First-principles data

W_Ti at the coincidence-site interface between C54 TiSi2(001) and bcc-Ta(110), one solute atom per 1.18 nm², matched at 6:15 surface cells, rotated by 10.7°, Ta strained by 1.6% and 0.2%, with a the shortest axis and c the longest by r2SCAN (remark: not checked against measurements; an idealized interface, with no sites tried inside the Ta; the conductor would break within itself first) => free-surface segregation energy from a substitutional site in bulk TiSi2 (negative if bound) (solute on the Ta fracture surface) 2.83 eV